DFT results

Q: What does DFT (LDA) give for a (0 1 0)-oriented AuGaSe₂ surface in Pna2₁ (slab thickness = 8.5 Å)?
A: The calculated minimum direct band gap is 1.854 eV.

Q: What does DFT-r2SCAN give for Sn₄Pb₃GeSe₂Te₆ in Pm (remark: doubtful: it includes the strain energy of another functional's geometry)?
A: The ΔE_mix vs. R3m Sn₂Ge₂SeTe₃ and R3m Sn₂Pb₂SeTe₃ is 7.941 meV atom⁻¹.